Relaxed structures from a DFT study of these cases:
- (1-ethyl-1,4-cyclohexadiene)(ethylbenzene)ruthenium adsorbed on α-cristobalite SiO2(101) with 4.9 Si-H per nm²
- the reaction Si-H* + Ru(PhEt)(Et-chd) → Si-Ru(Et-chd)(PhEt·H)* (Ru(PhEt)(Et-chd) = (1-ethyl-1,4-cyclohexadiene)(ethylbenzene)ruthenium) on α-cristobalite SiO2(101) with 4.9 Si-H per nm²
- the reaction Ru(PhEt)(Et-chd) → Ru(PhEt)* + Et-chd (with further changes of bonds; Ru(PhEt)(Et-chd) = (1-ethyl-1,4-cyclohexadiene)(ethylbenzene)ruthenium) on α-cristobalite SiO2(101) with 4.9 Si-H per nm²
- the reaction Ru(PhEt)(Et-chd) → RuC16H22(H)* (in which its Ru-C bond parts, with what it took from the surface in brackets; Ru(PhEt)(Et-chd) = (1-ethyl-1,4-cyclohexadiene)(ethylbenzene)ruthenium) on α-cristobalite SiO2(101) with 4.9 Si-H per nm²
- the reaction Si-H* + Ru(PhEt)(Et-chd) → Si-Ru(PhEt)(Et-chd·H)* (Ru(PhEt)(Et-chd) = (1-ethyl-1,4-cyclohexadiene)(ethylbenzene)ruthenium) on α-cristobalite SiO2(101) with 4.9 Si-H per nm²

They can include metastable forms and reference structures, such as a clean host or a free molecule. Learned potentials proposed many of the starting structures, and made any amorphous part.

A slab (C16H38O56RuSi32), relaxed in r2SCAN+rVV10 with the first 40 atoms held:
143
Lattice="12.8567 0 0 -2.0524 12.6918 0 0 0 30" pbc="T T F"
H 7.08 2.814 6
H 3.353 5.987 6
H -0.375 9.16 6
H 8.755 12.333 6
H 1.73 0.184 6.474
H 10.859 3.357 6.474
H 7.132 6.53 6.474
H 3.405 9.703 6.474
O 5.86 1.102 7.332
O 2.133 4.275 7.332
O 11.262 7.448 7.332
O 7.535 10.621 7.332
Si 6.589 2.542 7.355
Si 2.862 5.715 7.355
Si -0.866 8.888 7.355
Si 8.264 12.061 7.355
Si 2.254 0.294 7.843
O 9.266 0.518 7.774
Si 11.383 3.467 7.843
O 5.539 3.691 7.774
Si 7.656 6.64 7.843
O 1.812 6.864 7.774
Si 3.929 9.813 7.843
O 10.942 10.037 7.774
O 0 2.816 7.898
O 9.129 5.989 7.898
O 5.402 9.162 7.898
O 1.675 12.335 7.898
Si 5.232 0.017 8.345
O 2.383 1.84 8.29
Si 1.505 3.19 8.345
O 11.512 5.013 8.29
Si 10.634 6.363 8.345
O 7.785 8.186 8.29
Si 6.907 9.536 8.345
O 4.058 11.358 8.29
O 7.806 2.577 8.414
O 4.078 5.75 8.414
O 0.351 8.923 8.414
O 9.48 12.096 8.414
Si 9.104 1.719 8.846
Si 5.376 4.892 8.846
Si 1.65 8.067 8.842
Si 10.778 11.238 8.846
O 10.408 2.673 8.865
O 6.68 5.846 8.865
O 2.954 9.02 8.865
O -0.774 12.191 8.865
O 5.271 0.644 9.834
O 1.532 3.811 9.839
O 10.664 6.986 9.837
O 6.938 10.159 9.838
O 8.9 1.124 10.33
O 5.171 4.302 10.332
O 1.447 7.475 10.326
O 10.572 10.646 10.332
Si 4.692 0.355 11.311
O 0.221 2.089 11.314
Si 0.968 3.523 11.323
O 9.351 5.269 11.317
Si 10.097 6.703 11.319
O 5.634 8.436 11.316
Si 6.373 9.873 11.321
O 1.894 11.61 11.284
O 3.645 1.513 11.719
O -0.083 4.676 11.74
O 9.053 7.863 11.732
O 5.325 11.028 11.738
Si 9.498 1.272 11.824
Si 5.771 4.44 11.826
Si 2.048 7.62 11.816
Si -1.683 10.791 11.825
O 10.964 0.603 11.912
O 7.241 3.777 11.901
O 3.517 6.96 11.903
O -0.215 10.123 11.905
Si 12.475 0.996 12.348
O 9.645 2.823 12.257
Si 8.749 4.169 12.344
O 5.915 5.99 12.267
Si 5.028 7.341 12.347
O 2.183 9.171 12.262
Si 1.296 10.526 12.33
O -1.539 12.34 12.264
O 5.884 0.371 12.402
O 2.168 3.55 12.406
O 11.298 6.733 12.401
O 7.574 9.906 12.404
O 8.501 0.502 12.832
Si 3.484 2.697 12.824
O 4.784 3.658 12.831
Si -0.246 5.876 12.82
O 1.054 6.837 12.813
Si 8.888 9.053 12.825
O 10.188 10.015 12.84
Si 5.154 12.225 12.824
H 12.519 1.525 13.719
H 8.79 4.695 13.717
H 5.07 7.876 13.717
H 1.346 11.075 13.692
H 3.311 2.131 14.163
H -0.433 5.355 14.177
H 8.708 8.508 14.175
H 4.977 11.684 14.176
H 3.084 5.81 14.37
H 0.728 8.48 14.627
H 3.13 9.157 14.778
H 1.316 4.331 15.302
C 3.087 5.56 15.426
C 1.197 8.596 15.597
C 2.563 8.987 15.685
H -1.179 7.381 15.768
H 11.184 9.834 15.821
C 2.192 4.456 15.944
H 4.992 6.518 15.877
H 2.679 3.469 16.032
C 4.152 5.955 16.271
C -0.996 7.957 16.681
H 9.918 8.933 16.662
C 10.975 9.205 16.688
Ru 2.397 7.088 16.795
C 0.458 8.317 16.758
C 3.169 9.218 16.948
H 4.194 9.561 17.004
H -0.338 5.038 17.063
H 0.431 2.66 17.334
C 1.787 5.072 17.27
H 4.574 4.173 17.518
H 11.601 7.311 17.523
C 4.273 5.232 17.597
H 11.151 9.802 17.585
C 0.418 4.781 17.814
C 1.126 8.407 18.013
C 2.866 5.458 18.111
C 2.456 8.913 18.115
C 0.265 3.307 18.198
H 4.998 5.733 18.24
H 12.122 3.098 18.584
H 0.227 5.414 18.688
H 0.59 8.132 18.915
H 0.992 3.031 18.964
H 2.918 9.027 19.087
H 2.691 5.619 19.172

A slab (C16H38O56RuSi32), relaxed in r2SCAN+rVV10 with the first 40 atoms held:
143
Lattice="12.8567 0 0 -2.0524 12.6918 0 0 0 30" pbc="T T F"
H 7.08 2.814 6
H 3.353 5.987 6
H -0.375 9.16 6
H 8.755 12.333 6
H 1.73 0.184 6.474
H 10.859 3.357 6.474
H 7.132 6.53 6.474
H 3.405 9.703 6.474
O 5.86 1.102 7.332
O 2.133 4.275 7.332
O 11.262 7.448 7.332
O 7.535 10.621 7.332
Si 6.589 2.542 7.355
Si 2.862 5.715 7.355
Si -0.866 8.888 7.355
Si 8.264 12.061 7.355
Si 2.254 0.294 7.843
O 9.266 0.518 7.774
Si 11.383 3.467 7.843
O 5.539 3.691 7.774
Si 7.656 6.64 7.843
O 1.812 6.864 7.774
Si 3.929 9.813 7.843
O 10.942 10.037 7.774
O 0 2.816 7.898
O 9.129 5.989 7.898
O 5.402 9.162 7.898
O 1.675 12.335 7.898
Si 5.232 0.017 8.345
O 2.383 1.84 8.29
Si 1.505 3.19 8.345
O 11.512 5.013 8.29
Si 10.634 6.363 8.345
O 7.785 8.186 8.29
Si 6.907 9.536 8.345
O 4.058 11.358 8.29
O 7.806 2.577 8.414
O 4.078 5.75 8.414
O 0.351 8.923 8.414
O 9.48 12.096 8.414
Si 9.104 1.719 8.845
Si 5.377 4.893 8.844
Si 1.649 8.065 8.844
Si 10.779 11.238 8.847
O 10.408 2.673 8.865
O 6.681 5.847 8.865
O 2.953 9.018 8.865
O -0.775 12.193 8.865
O 5.263 0.645 9.835
O 1.538 3.81 9.838
O 10.665 6.998 9.831
O 6.935 10.157 9.838
O 8.899 1.128 10.33
O 5.173 4.304 10.33
O 1.445 7.46 10.325
O 10.581 10.645 10.333
Si 4.69 0.357 11.315
O 0.226 2.1 11.329
Si 0.974 3.532 11.323
O 9.354 5.273 11.291
Si 10.092 6.711 11.31
O 5.619 8.44 11.313
Si 6.365 9.876 11.321
O 1.891 11.615 11.294
O 3.64 1.51 11.731
O -0.074 4.693 11.726
O 9.044 7.863 11.73
O 5.324 11.037 11.736
Si 9.5 1.277 11.823
Si 5.777 4.444 11.82
Si 2.046 7.616 11.817
Si -1.68 10.792 11.83
O 10.967 0.61 11.906
O 7.248 3.787 11.9
O 3.511 6.945 11.914
O -0.212 10.127 11.923
O 2.194 9.17 12.23
O 9.651 2.83 12.253
Si 8.76 4.179 12.33
O 5.907 5.992 12.275
Si 1.305 10.52 12.337
O -1.539 12.343 12.263
O 5.887 0.382 12.401
Si 12.476 0.998 12.352
O 2.177 3.567 12.405
O 11.291 6.738 12.394
Si 5.02 7.348 12.351
O 7.564 9.901 12.406
O 8.503 0.512 12.832
Si 3.485 2.701 12.826
O 4.797 3.65 12.823
Si -0.252 5.888 12.81
O 1.049 6.849 12.83
Si 8.882 9.054 12.824
O 10.179 10.019 12.834
Si 5.155 12.232 12.826
H 12.513 1.521 13.726
H 8.811 4.724 13.694
H 5.064 7.876 13.721
H 1.38 11.051 13.705
H 3.307 2.165 14.178
H -0.443 5.342 14.159
H 8.705 8.508 14.174
H 4.98 11.698 14.178
H 4.125 5.458 14.437
H 2.493 8.531 14.7
H 1.706 5.283 14.984
H 6.396 5.995 15.24
H 6.407 3.496 15.277
H -0.192 9.982 15.266
H 0.326 7.526 15.37
H 4.69 9.456 15.425
C 3.816 5.365 15.47
C 2.433 5.248 15.783
C 2.698 8.701 15.752
H 11.238 9.062 15.753
H 7.933 4.113 15.927
C 6.857 4.062 16.096
C -0.609 9.349 16.053
C 6.245 5.463 16.184
C 3.897 9.525 16.172
C 0.274 8.121 16.287
H 3.689 10.597 16.335
C 4.779 5.394 16.492
C 1.668 8.496 16.707
Ru 3.182 6.967 16.936
H 6.685 3.505 17.019
H 6.752 6.04 16.962
H -0.686 9.955 16.958
C 2.007 5.031 17.121
H -0.186 7.486 17.052
H 0.956 4.894 17.341
C 4.278 8.753 17.418
H 5.322 8.632 17.689
C 4.322 5.321 17.842
C 1.895 9.137 18.065
H 1.849 10.24 18.069
C 2.953 5.079 18.154
C 3.256 8.555 18.381
H 5.044 5.407 18.646
H 1.149 8.774 18.776
H 2.645 4.973 19.187
H 3.507 8.28 19.4

A slab (C16H38O56RuSi32), relaxed in r2SCAN+rVV10 with the first 40 atoms held:
143
Lattice="12.8567 0 0 -2.0524 12.6918 0 0 0 30" pbc="T T F"
H 7.08 2.814 6
H 3.353 5.987 6
H -0.375 9.16 6
H 8.755 12.333 6
H 1.73 0.184 6.474
H 10.859 3.357 6.474
H 7.132 6.53 6.474
H 3.405 9.703 6.474
O 5.86 1.102 7.332
O 2.133 4.275 7.332
O 11.262 7.448 7.332
O 7.535 10.621 7.332
Si 6.589 2.542 7.355
Si 2.862 5.715 7.355
Si -0.866 8.888 7.355
Si 8.264 12.061 7.355
Si 2.254 0.294 7.843
O 9.266 0.518 7.774
Si 11.383 3.467 7.843
O 5.539 3.691 7.774
Si 7.656 6.64 7.843
O 1.812 6.864 7.774
Si 3.929 9.813 7.843
O 10.942 10.037 7.774
O 0 2.816 7.898
O 9.129 5.989 7.898
O 5.402 9.162 7.898
O 1.675 12.335 7.898
Si 5.232 0.017 8.345
O 2.383 1.84 8.29
Si 1.505 3.19 8.345
O 11.512 5.013 8.29
Si 10.634 6.363 8.345
O 7.785 8.186 8.29
Si 6.907 9.536 8.345
O 4.058 11.358 8.29
O 7.806 2.577 8.414
O 4.078 5.75 8.414
O 0.351 8.923 8.414
O 9.48 12.096 8.414
Si 9.105 1.72 8.844
Si 5.376 4.893 8.845
Si 1.649 8.065 8.845
Si 10.779 11.239 8.846
O 10.408 2.675 8.865
O 6.68 5.846 8.865
O 2.953 9.019 8.865
O -0.773 12.191 8.865
O 5.261 0.638 9.838
O 1.535 3.818 9.835
O 10.67 6.983 9.837
O 6.937 10.156 9.839
O 8.907 1.127 10.328
O 5.169 4.301 10.331
O 1.443 7.469 10.328
O 10.572 10.655 10.334
Si 4.679 0.36 11.317
O 0.211 2.098 11.295
Si 0.957 3.532 11.313
O 9.33 5.28 11.313
Si 10.09 6.707 11.315
O 5.609 8.447 11.315
Si 6.36 9.877 11.319
O 1.871 11.623 11.308
O 3.642 1.527 11.724
O -0.085 4.695 11.725
O 9.049 7.878 11.705
O 5.317 11.04 11.724
Si 9.5 1.284 11.823
Si 5.763 4.452 11.826
Si 2.036 7.621 11.823
Si -1.692 10.806 11.83
O 10.965 0.62 11.929
O 7.229 3.782 11.916
O 3.503 6.954 11.916
O -0.229 10.13 11.923
O 2.182 9.175 12.248
O 9.636 2.835 12.257
Si 8.739 4.179 12.346
O 5.911 6.003 12.258
Si 5.014 7.348 12.349
Si 1.286 10.52 12.343
O -1.544 12.353 12.273
O 5.87 0.376 12.41
Si 12.479 1.018 12.358
O 2.152 3.558 12.403
O 11.281 6.728 12.408
O 7.555 9.903 12.411
O 8.484 0.517 12.816
Si 3.472 2.714 12.821
O 4.766 3.685 12.834
Si -0.254 5.882 12.821
O 1.038 6.856 12.832
Si 8.878 9.052 12.813
O 10.167 10.03 12.834
Si 5.145 12.231 12.815
H 12.559 1.582 13.711
H 8.786 4.704 13.719
H 5.062 7.878 13.72
H 1.346 11.044 13.716
H 3.299 2.167 14.17
H -0.427 5.337 14.171
H 8.712 8.487 14.154
H 4.991 11.688 14.17
H 8.009 11.861 14.418
H 9.236 1.425 15.096
C 8.572 12.443 15.136
H 10.185 10.987 15.289
H 0.06 12.584 15.296
C 10.155 1.04 15.517
C 9.808 11.942 15.638
H 6.951 9.9 15.678
H 6.414 7.513 16.244
C 2.193 0.117 16.362
H 8.317 9.103 16.447
H 2.182 1.203 16.472
C 10.847 1.759 16.501
C 7.3 9.467 16.623
C 10.518 12.661 16.615
H 1.104 12.439 16.717
H 10.476 2.717 16.845
H 5.68 11.694 16.88
C 6.401 8.29 17.011
H -0.975 11.085 17.046
C 12.017 1.196 17.087
H 5.369 8.62 17.146
C -1.018 12.173 17.134
Ru 8.371 12.388 17.319
C 7.329 10.531 17.683
C 6.399 11.602 17.69
H 12.524 1.726 17.886
H 6.732 7.839 17.949
H -0.933 12.413 18.197
H 7.646 0.552 18.828
H 8.823 9.527 18.861
C 8.005 10.237 19.011
C 6.178 12.337 18.995
C 8.548 11.616 19.314
C 7.618 12.686 19.309
H 9.911 0.936 19.791
H 7.341 9.818 19.787
H 5.664 11.748 19.774
H 9.51 11.726 19.803

A slab (C16H38O56RuSi32), relaxed in r2SCAN+rVV10 with the first 40 atoms held:
143
Lattice="12.8567 0 0 -2.0524 12.6918 0 0 0 30" pbc="T T F"
H 7.08 2.814 6
H 3.353 5.987 6
H -0.375 9.16 6
H 8.755 12.333 6
H 1.73 0.184 6.474
H 10.859 3.357 6.474
H 7.132 6.53 6.474
H 3.405 9.703 6.474
O 5.86 1.102 7.332
O 2.133 4.275 7.332
O 11.262 7.448 7.332
O 7.535 10.621 7.332
Si 6.589 2.542 7.355
Si 2.862 5.715 7.355
Si -0.866 8.888 7.355
Si 8.264 12.061 7.355
Si 2.254 0.294 7.843
O 9.266 0.518 7.774
Si 11.383 3.467 7.843
O 5.539 3.691 7.774
Si 7.656 6.64 7.843
O 1.812 6.864 7.774
Si 3.929 9.813 7.843
O 10.942 10.037 7.774
O 0 2.816 7.898
O 9.129 5.989 7.898
O 5.402 9.162 7.898
O 1.675 12.335 7.898
Si 5.232 0.017 8.345
O 2.383 1.84 8.29
Si 1.505 3.19 8.345
O 11.512 5.013 8.29
Si 10.634 6.363 8.345
O 7.785 8.186 8.29
Si 6.907 9.536 8.345
O 4.058 11.358 8.29
O 7.806 2.577 8.414
O 4.078 5.75 8.414
O 0.351 8.923 8.414
O 9.48 12.096 8.414
Si 9.104 1.719 8.846
Si 5.377 4.894 8.84
Si 1.649 8.066 8.845
Si 10.779 11.238 8.846
O 10.408 2.673 8.865
O 6.681 5.848 8.866
O 2.954 9.018 8.866
O -0.774 12.192 8.865
O 5.263 0.641 9.836
O 1.537 3.811 9.838
O 10.666 6.989 9.835
O 6.938 10.159 9.837
O 8.902 1.128 10.333
O 5.172 4.293 10.32
O 1.443 7.475 10.332
O 10.578 10.642 10.331
Si 4.699 0.342 11.318
O 0.233 2.09 11.32
Si 0.985 3.52 11.326
O 9.382 5.262 11.323
Si 10.114 6.702 11.322
O 5.649 8.426 11.314
Si 6.382 9.869 11.324
O 1.92 11.59 11.299
O 3.634 1.477 11.743
O -0.06 4.677 11.749
O 9.063 7.851 11.747
O 5.332 11.018 11.749
Si 9.508 1.266 11.825
Si 5.785 4.42 11.806
Si 2.056 7.616 11.819
Si -1.67 10.786 11.822
O 10.976 0.599 11.899
O 7.263 3.775 11.875
O 3.524 6.948 11.888
O -0.202 10.119 11.898
Si 12.485 0.989 12.345
O 9.658 2.815 12.269
Si 8.764 4.163 12.341
O 5.914 5.97 12.262
Si 5.035 7.329 12.335
O 2.199 9.16 12.272
Si 1.307 10.511 12.341
O -1.528 12.336 12.258
O 5.903 0.376 12.398
O 2.191 3.545 12.402
O 11.325 6.74 12.392
O 7.587 9.9 12.4
O 8.517 0.493 12.835
Si 3.496 2.678 12.832
O 4.818 3.608 12.8
Si -0.228 5.88 12.825
O 1.08 6.831 12.838
Si 8.899 9.051 12.83
O 10.201 10.011 12.836
Si 5.164 12.221 12.83
H 12.521 1.513 13.719
H 8.782 4.69 13.715
H 5.071 7.85 13.711
H 1.347 11.052 13.707
H 3.325 2.145 14.186
H -0.425 5.354 14.179
H 8.716 8.517 14.184
H 4.982 11.691 14.185
H 2.962 5.881 14.359
H 5.408 5.491 14.778
H 6.765 2.873 14.89
C 3.28 5.268 15.194
C 4.667 5.054 15.436
H 1.789 7.951 15.398
H 1.247 4.769 15.789
H 0.088 9.719 15.923
C 6.964 2.743 15.957
C 2.299 4.633 16.005
H 4.159 8.438 16.002
H 8.027 2.534 16.085
H 6.402 1.868 16.291
H 7.139 4.849 16.414
C 1.456 8.099 16.432
H 1.705 10.256 16.401
C 5.09 4.288 16.535
H 0.644 7.384 16.605
C 0.921 9.523 16.602
C 6.546 3.991 16.741
C 3.94 8.074 17.002
C 2.707 3.91 17.134
Ru 3.673 5.952 17.23
C 4.096 3.788 17.425
C 2.594 7.812 17.372
H 0.565 9.687 17.622
H 5.972 8.235 17.696
H 1.975 3.469 17.799
H 6.747 3.849 17.806
C 4.962 8.229 18.109
H 4.41 3.263 18.32
H 4.846 9.14 18.722
C 4.699 6.933 18.846
C 2.329 7.722 18.865
H 1.319 7.343 19.041
C 3.36 6.677 19.232
H 5.518 6.392 19.31
H 2.424 8.678 19.41
H 3.138 5.938 19.995

A slab (C16H38O56RuSi32), relaxed in r2SCAN+rVV10 with the first 40 atoms held:
143
Lattice="12.8567 0 0 -2.0524 12.6918 0 0 0 30" pbc="T T F"
H 7.08 2.814 6
H 3.353 5.987 6
H -0.375 9.16 6
H 8.755 12.333 6
H 1.73 0.184 6.474
H 10.859 3.357 6.474
H 7.132 6.53 6.474
H 3.405 9.703 6.474
O 5.86 1.102 7.332
O 2.133 4.275 7.332
O 11.262 7.448 7.332
O 7.535 10.621 7.332
Si 6.589 2.542 7.355
Si 2.862 5.715 7.355
Si -0.866 8.888 7.355
Si 8.264 12.061 7.355
Si 2.254 0.294 7.843
O 9.266 0.518 7.774
Si 11.383 3.467 7.843
O 5.539 3.691 7.774
Si 7.656 6.64 7.843
O 1.812 6.864 7.774
Si 3.929 9.813 7.843
O 10.942 10.037 7.774
O 0 2.816 7.898
O 9.129 5.989 7.898
O 5.402 9.162 7.898
O 1.675 12.335 7.898
Si 5.232 0.017 8.345
O 2.383 1.84 8.29
Si 1.505 3.19 8.345
O 11.512 5.013 8.29
Si 10.634 6.363 8.345
O 7.785 8.186 8.29
Si 6.907 9.536 8.345
O 4.058 11.358 8.29
O 7.806 2.577 8.414
O 4.078 5.75 8.414
O 0.351 8.923 8.414
O 9.48 12.096 8.414
Si 9.104 1.719 8.846
Si 5.376 4.892 8.845
Si 1.649 8.064 8.844
Si 10.779 11.239 8.844
O 10.408 2.673 8.865
O 6.68 5.847 8.865
O 2.953 9.018 8.865
O -0.774 12.192 8.865
O 5.269 0.653 9.832
O 1.534 3.817 9.835
O 10.67 6.986 9.837
O 6.938 10.16 9.836
O 8.901 1.125 10.33
O 5.174 4.299 10.33
O 1.443 7.46 10.325
O 10.574 10.648 10.33
Si 4.7 0.363 11.314
O 0.221 2.112 11.321
Si 0.975 3.542 11.323
O 9.367 5.278 11.333
Si 10.113 6.711 11.324
O 5.636 8.447 11.326
Si 6.379 9.882 11.322
O 1.903 11.621 11.281
O 3.655 1.517 11.741
O -0.061 4.707 11.742
O 9.068 7.873 11.731
O 5.335 11.039 11.738
Si 9.506 1.273 11.821
Si 5.782 4.445 11.82
Si 2.058 7.618 11.809
Si -1.668 10.802 11.816
O 10.974 0.604 11.9
O 7.252 3.781 11.894
O 3.524 6.947 11.889
O -0.202 10.131 11.89
O 2.209 9.172 12.223
Si 12.481 1.004 12.343
O 9.656 2.825 12.252
Si 8.759 4.169 12.347
O 5.929 5.997 12.254
Si 5.029 7.339 12.341
Si 1.316 10.522 12.319
O -1.525 12.353 12.25
O 5.898 0.383 12.4
O 2.181 3.568 12.398
O 11.316 6.751 12.404
O 7.587 9.917 12.397
O 8.514 0.508 12.837
Si 3.492 2.714 12.83
O 4.795 3.674 12.835
Si -0.228 5.898 12.833
O 1.071 6.865 12.842
Si 8.9 9.065 12.818
O 10.201 10.031 12.836
Si 5.164 12.233 12.827
H 12.516 1.522 13.717
H 8.791 4.682 13.725
H 5.056 7.856 13.719
H 1.372 11.029 13.691
H 3.304 2.186 14.182
H -0.409 5.361 14.185
H 8.72 8.527 14.171
H -0.524 9.084 14.218
H 4.985 11.694 14.179
H -0.049 12.558 14.754
H 2.421 12.314 15.072
C -0.509 9.057 15.3
H 1.474 8.206 15.446
H 10.426 10.033 15.5
C 0.381 12.51 15.752
H 10.566 12.648 15.799
H 0.55 2.357 15.885
C 0.609 8.569 15.989
C 11.255 9.585 16.032
C 1.875 12.648 15.956
H 4.269 0.982 16.181
H 11.776 2.187 16.55
C 0.152 0.394 16.724
C -0.033 1.914 16.695
Ru 0.17 10.641 16.822
C 1.598 0.02 16.881
C 2.043 11.663 17.092
H 2.939 11.055 17.161
C 0.602 8.571 17.414
C 11.209 9.483 17.452
H 10.368 12.665 17.547
H 0.305 2.366 17.631
H 1.482 8.236 17.952
H 10.336 9.842 17.982
C 2.319 0.353 18.176
H 2.803 1.345 18.195
C -0.55 8.956 18.159
C 1.217 11.868 18.227
H 1.615 0.318 19.012
H 1.47 11.414 19.18
C -0.532 8.84 19.659
H -0.861 7.828 19.929
H 0.507 8.914 19.99
H -1.108 10.878 20.088
H 10.413 9.73 20.211
C -1.378 9.867 20.399
H -1.225 9.784 21.475

A slab (C16H38O56RuSi32), relaxed in r2SCAN+rVV10 with the first 40 atoms held:
143
Lattice="12.8567 0 0 -2.0524 12.6918 0 0 0 30" pbc="T T F"
H 7.08 2.814 6
H 3.353 5.987 6
H -0.375 9.16 6
H 8.755 12.333 6
H 1.73 0.184 6.474
H 10.859 3.357 6.474
H 7.132 6.53 6.474
H 3.405 9.703 6.474
O 5.86 1.102 7.332
O 2.133 4.275 7.332
O 11.262 7.448 7.332
O 7.535 10.621 7.332
Si 6.589 2.542 7.355
Si 2.862 5.715 7.355
Si -0.866 8.888 7.355
Si 8.264 12.061 7.355
Si 2.254 0.294 7.843
O 9.266 0.518 7.774
Si 11.383 3.467 7.843
O 5.539 3.691 7.774
Si 7.656 6.64 7.843
O 1.812 6.864 7.774
Si 3.929 9.813 7.843
O 10.942 10.037 7.774
O 0 2.816 7.898
O 9.129 5.989 7.898
O 5.402 9.162 7.898
O 1.675 12.335 7.898
Si 5.232 0.017 8.345
O 2.383 1.84 8.29
Si 1.505 3.19 8.345
O 11.512 5.013 8.29
Si 10.634 6.363 8.345
O 7.785 8.186 8.29
Si 6.907 9.536 8.345
O 4.058 11.358 8.29
O 7.806 2.577 8.414
O 4.078 5.75 8.414
O 0.351 8.923 8.414
O 9.48 12.096 8.414
Si 9.104 1.719 8.845
Si 5.376 4.892 8.845
Si 1.65 8.067 8.844
Si 10.779 11.239 8.845
O 10.408 2.673 8.866
O 6.681 5.846 8.865
O 2.955 9.018 8.865
O -0.775 12.194 8.865
O 5.268 0.648 9.833
O 1.535 3.81 9.838
O 10.663 6.982 9.84
O 6.938 10.157 9.838
O 8.898 1.124 10.33
O 5.169 4.3 10.33
O 1.445 7.477 10.331
O 10.577 10.646 10.33
Si 4.686 0.346 11.307
O 0.204 2.092 11.306
Si 0.959 3.521 11.316
O 9.344 5.268 11.32
Si 10.093 6.7 11.321
O 5.619 8.436 11.305
Si 6.363 9.871 11.317
O 1.895 11.6 11.266
O 3.64 1.503 11.727
O -0.089 4.68 11.724
O 9.049 7.861 11.734
O 5.318 11.029 11.73
Si 9.491 1.27 11.825
Si 5.764 4.442 11.825
Si 2.042 7.625 11.824
Si -1.679 10.796 11.823
O 10.957 0.6 11.916
O 7.233 3.777 11.911
O 3.509 6.956 11.916
O -0.213 10.131 11.911
Si 12.468 0.997 12.343
O 9.638 2.821 12.26
Si 8.743 4.168 12.349
O 5.909 5.992 12.264
Si 5.021 7.344 12.344
O 2.183 9.172 12.271
Si 1.3 10.532 12.34
O -1.541 12.347 12.259
O 5.877 0.368 12.402
O 2.154 3.54 12.406
O 11.293 6.727 12.407
O 7.556 9.894 12.409
O 8.492 0.501 12.831
Si 3.475 2.693 12.82
O 4.768 3.666 12.829
Si -0.248 5.87 12.816
O 1.054 6.829 12.821
Si 8.88 9.056 12.82
O 10.169 10.03 12.823
Si 5.146 12.221 12.821
H 12.515 1.529 13.715
H 8.787 4.693 13.722
H 5.074 7.881 13.713
H 1.379 11.121 13.68
H 3.303 2.15 14.172
H -0.419 5.329 14.168
H 8.719 8.518 14.177
H 4.975 11.677 14.173
H -1.25 8.646 14.632
H 1.045 7.793 15.064
C -0.542 9.268 15.166
H 10.951 10.956 15.318
H 3.099 7.136 15.432
C 0.773 8.777 15.415
C -0.917 10.583 15.553
H 3.762 9.523 15.684
C 1.693 9.55 16.148
H 10.85 6.799 16.201
C -0.019 11.354 16.306
C 3.269 7.561 16.423
C 3.092 9.073 16.429
C 1.254 10.812 16.647
H -0.49 6.032 16.653
H 4.283 7.293 16.722
H -0.301 12.338 16.66
H 10.466 4.451 16.986
C 11.419 6.409 17.052
H 2.568 7.091 17.116
Ru -0.238 9.348 17.336
H 1.928 11.39 17.27
H 3.404 9.48 17.395
H 9.903 8.668 17.581
C 10.65 5.256 17.701
C -1.163 7.52 18.025
H 9.686 5.6 18.081
C 10.794 8.604 18.2
H 11.209 4.837 18.54
H 0.564 6.552 18.868
C -0.193 7.281 19.17
C 0.408 8.666 19.266
C -0.495 9.746 19.434
H 10.282 10.304 19.419
H 1.46 8.787 19.506
C 10.888 9.4 19.485
H -0.146 10.706 19.8
H -0.657 6.91 20.1
H 10.574 8.853 20.391
